SCAN gives Zn4SnSiGe2N8 (P1) (remark: doubtful: it includes the strain energy of another functional's geometry) an energy of mixing from Zn2SnGeN4 and Zn2SiGeN4 in the Pc structure of -1.288 meV/atom.